Simulation summary

[HSE06-D3(BJ)//r2SCAN+rVV10] methylated amorphous SiO2 (a model of SiOCH), with 2.8 Si-CH3 and 1.4 OH per nm², RuO4 adsorbed on a full inhibitor layer of (dimethylamino)trimethylsilane (bound by SiMe3(NMe2) + H* → SiC3H9* + C2H7N; 0.7 per nm²), 1.45 nm² cell (remark: not checked against measurements; one patch of a glass that a learned potential made; the slab may have a lower form): molecular adsorption energy (negative if bound) = -0.69 eV